DFT results

PET-OMAD-S (machine-learned potential) gives chalcopyrite MgSnSb2 a Hill-averaged shear modulus GH of 19.23 GPa, a polycrystalline Young's modulus (Hill) of 50.15 GPa, an elastic stiffness c11 of 61.61 GPa, an elastic stiffness c12 of 35.09 GPa, an elastic stiffness c13 of 33.58 GPa and an elastic stiffness c33 of 56.93 GPa.

HSE12 gives 1T-HfS2 ([0001] axis strained uniaxially by +1%) a calculated minimum direct energy gap of 3.173 eV and a hole effective mass (harmonic mean over directions) of 0.364 m_e.

r²SCAN50 predicts that AgCuMgSiS4 (I-4) has a calculated bandgap energy of 5.50 eV.

DFT (PBEsol) predicts that InGaAl5P7 (R3m) has a static dielectric constant ε0 of 11.2.